With ωB97M-V/SMD//B3LYP-D4 with 12 explicit outer waters plus a DLPNO-CCSD(T) correction found without them, we obtain for the aqueous-phase ligand exchange between [Sn(OH)4(H2O)2] and H3PO4 yielding [Sn(H2PO4)(OH)3(H2O)2] + H2O (ligand, in any protonation state: phosphate) (remark: not checked against measurements, and ωB97M-V/SMD's mean absolute error on binding constants is 1.8 log units) a base-10 logarithm of the equilibrium constant at 25 °C of 4.2.

Calculations on ligand substitution in aqueous medium ([Hf(OH)4(H2O)2] + C3H7NO2 ⇄ [Hf(C3H6NO2)(OH)3(H2O)] + 2 H2O) (ligand, in any protonation state: L-alaninate) with r2SCAN-D4/SMD//B3LYP-D4 with 12 explicit outer waters (remark: not checked against measurements, and ωB97M-V/SMD's mean absolute error on binding constants is 1.8 log units) yield a base-10 logarithm of the equilibrium constant at 25 °C of 0.2.

With PBE0-D3(BJ)/SMD//B3LYP-D4 with no outer waters, we obtain for the aqueous-phase ligand exchange between [B(OH)3] and C6H8O7 yielding [B(C6H6O7)(OH)(H2O)] + H2O (ligand, in any protonation state: citrate) (remark: not checked against measurements, and ωB97M-V/SMD's mean absolute error on binding constants is 8.1 log units) a base-10 logarithm of the equilibrium constant at 25 °C of -2.3.

With PBE0-D3(BJ)/SMD//B3LYP-D4 with no outer waters and a literature proton hydration energy, we obtain for the aqueous equilibrium [TeO(OH)2(H2O)] + Cl⁻ + H2O + H⁺ ⇌ [TeCl(OH)3(H2O)2] (remark: not checked against measurements, and ωB97M-V/SMD's mean absolute error on binding constants is 8.1 log units) a base-10 logarithm of the equilibrium constant at 25 °C of 9.5.

Calculations on the aqueous equilibrium [Hf(C2H3O2)(OH)3(H2O)3] + C2H4O2 ⇌ [Hf(C2H3O2)2(OH)2(H2O)2] + 2 H2O (ligand, in any protonation state: acetate) with r2SCAN-D4/SMD//B3LYP-D4 with 12 explicit outer waters (remark: not checked against measurements, and ωB97M-V/SMD's mean absolute error on binding constants is 1.8 log units) yield a base-10 logarithm of the equilibrium constant at 25 °C of 2.6.

Calculations on the aqueous-phase ligand exchange between [MoO2(OH)2(H2O)] and C2H5NO2 yielding [MoO2(C2H4NO2)(OH)(H2O)] + H2O (ligand, in any protonation state: acetohydroxamate) with LC-ωPBE-D3(BJ)/SMD//B3LYP-D4 with no outer waters (remark: not checked against measurements, and ωB97M-V/SMD's mean absolute error on binding constants is 8.1 log units) yield a base-10 logarithm of the equilibrium constant at 25 °C of 6.7.

Calculations on the aqueous equilibrium [TaO(OH)4(H2O)]⁻ + H3PO4 ⇌ [Ta(HPO4)(OH)4(H2O)]⁻ + H2O (ligand, in any protonation state: phosphate) with LC-ωPBE-D3(BJ)/SMD//B3LYP-D4 with no outer waters (remark: not checked against measurements, and ωB97M-V/SMD's mean absolute error on binding constants is 8.1 log units) yield a base-10 logarithm of the equilibrium constant at 25 °C of 13.9.

With ωB97M-V/SMD//B3LYP-D4 with 12 explicit outer waters, we obtain for the aqueous-phase ligand exchange between [Mo(OH)4(H2O)2] and HF yielding [MoF(OH)3(H2O)2] + H2O (remark: not checked against measurements, and ωB97M-V/SMD's mean absolute error on binding constants is 1.8 log units) a base-10 logarithm of the equilibrium constant at 25 °C of 3.8 and a standard Gibbs energy of reaction (ΔrG°) at 25 °C of -21.9 kJ mol⁻¹.

With ωB97M-V/SMD//B3LYP-D4 with 12 explicit outer waters plus a DLPNO-CCSD(T) correction found without them, we obtain for the aqueous equilibrium [VO2(OH)2]⁻ + C2H5NO2 ⇌ [VO2(C2H4NO2)(OH)]⁻ + H2O (ligand, in any protonation state: glycinate) (remark: not checked against measurements, and ωB97M-V/SMD's mean absolute error on binding constants is 1.8 log units; a large T1 diagnostic) a base-10 logarithm of the equilibrium constant at 25 °C of -0.3.

Calculations on the 1:1 reaction of aqueous [TiO(OH)4]²⁻ with dissolved C2H5NO2 yielding [TiO(C2H4NO2)(OH)3(H2O)]²⁻ (ligand, in any protonation state: glycinate) with PBE0-D3(BJ)/SMD//B3LYP-D4 with no outer waters (remark: not checked against measurements, and ωB97M-V/SMD's mean absolute error on binding constants is 8.1 log units) yield a base-10 logarithm of the equilibrium constant at 25 °C of 2.5.

Calculations on the aqueous equilibrium [Hf(OH)2(H2O)6]²⁺ + H4SiO4 ⇌ [Hf(H3SiO4)(OH)(H2O)5]²⁺ + 2 H2O (ligand, in any protonation state: silicate) with r2SCAN-D4/SMD//B3LYP-D4 with no outer waters (remark: not checked against measurements, and ωB97M-V/SMD's mean absolute error on binding constants is 8.1 log units) yield a base-10 logarithm of the equilibrium constant at 25 °C of 4.3.

With LC-ωPBE-D3(BJ)/SMD//B3LYP-D4 with no outer waters, we obtain for the aqueous-phase ligand exchange between [SnF(OH)3(H2O)2] and HF yielding [SnF2(OH)2(H2O)2] + H2O (remark: not checked against measurements, and ωB97M-V/SMD's mean absolute error on binding constants is 8.1 log units) a base-10 logarithm of the equilibrium constant at 25 °C of 7.1.

With r2SCAN-D4/SMD//B3LYP-D4 with no outer waters, we obtain for the aqueous equilibrium [MoO3(OH)]⁻ + C2H2O4 ⇌ [MoO2(C2O4)(OH)(H2O)]⁻ (ligand, in any protonation state: oxalate) (remark: not checked against measurements, and ωB97M-V/SMD's mean absolute error on binding constants is 8.1 log units) a base-10 logarithm of the equilibrium constant at 25 °C of 7.7.

With ωB97M-V/SMD//B3LYP-D4 with 12 explicit outer waters, we obtain for the aqueous equilibrium [WO2F3(H2O)]⁻ + HF ⇌ [WOF4(OH)]⁻ + H2O (remark: not checked against measurements, and ωB97M-V/SMD's mean absolute error on binding constants is 1.8 log units) a base-10 logarithm of the equilibrium constant at 25 °C of -2.1 and a standard Gibbs energy of reaction (ΔrG°) at 25 °C of 11.7 kJ mol⁻¹.

Calculations on the aqueous-phase ligand exchange between [Ge(OH)4] and C3H4O4 yielding [Ge(C3H3O4)(OH)3] + H2O (ligand, in any protonation state: malonate) with ωB97M-V/C-PCM//B3LYP-D4 with no outer waters (remark: not checked against measurements, and ωB97M-V/SMD's mean absolute error on binding constants is 8.1 log units) yield a base-10 logarithm of the equilibrium constant at 25 °C of -2.1.

With r2SCAN-D4/SMD//B3LYP-D4 with no outer waters and a literature proton hydration energy, we obtain for the complexation of [SnCl3(OH)(H2O)2] by Cl⁻ in water that consumes H⁺ and yields [SnCl4(H2O)2] plus H2O (remark: not checked against measurements, and ωB97M-V/SMD's mean absolute error on binding constants is 8.1 log units) a base-10 logarithm of the equilibrium constant at 25 °C of 6.7.